## HfZrO4 (space group Pc), C on O's site next to F on O's site, polar orthorhombic phase, Hf and Zr in alternate (001) planes, charge 0, spin 1/2, on the O site with 1 Hf and 2 Zr at a mean 2.11 Å and the O site with 2 Hf and 2 Zr at a mean 2.19 Å, about C1 symmetry, nucleus: Zr with 6 O at 2.04 to 2.32 Å and 1 C at 2.22 Å, 2.22 Å from the atom with the most spin
HSE06 results
remark: this charge is never the stable one
e²qQ/h (⁹¹Zr): -20.2 MHz
asymmetry of the EFG tensor: 0.78
spin density integrated over the atom's Voronoi cell: 0.060 electrons
site-projected net spin of s character (PAW sphere): 0.008 electrons
p-orbital spin population in the atom's PAW sphere: 0.003 electrons
d contribution to the site's PAW-sphere spin magnetisation: 0.039 electrons

## m-ZrO$_{2}$, Mg dopant on a Zr site paired with a Hf dopant on a Zr site, charge -1, spin 1/2, about C1 symmetry, nucleus: Zr with 7 O at 2.05 to 2.26 Å, 4.73 Å from the atom with the most spin
r2SCAN on HSE06 geometries results
remark: this charge is never the stable one
e²qQ/h (⁹¹Zr): -25.1 MHz
spin density integrated over the atom's Voronoi cell: 0.001 electrons

## ZrSiO4 (space group I41/amd), Al on Si's site next to Al on Si's site, charge -1, spin 1/2, about Cs symmetry, nucleus: Zr with 8 O at 2.08 to 2.32 Å, 2.22 Å from the atom with the most spin
DD-PBE0 on HSE06 geometries results
remark: this charge is never the stable one
e²qQ/h (⁹¹Zr): 12.6 MHz
spin density integrated over the atom's Voronoi cell: -0.011 electrons

## monoclinic HfO$_{2}$ (space group P2$_{1}$/c), Zr dopant on a Hf site paired with a Ti dopant on a Hf site, charge -1, spin 1/2, about C1 symmetry, nucleus: Zr with 7 O at 2.03 to 2.29 Å, part of the defect, 3.85 Å from the atom with the most spin
HSE06 results
remark: not checked against measurements
e²qQ/h (⁹¹Zr): -29.2 MHz
asymmetry of the EFG tensor: 0.09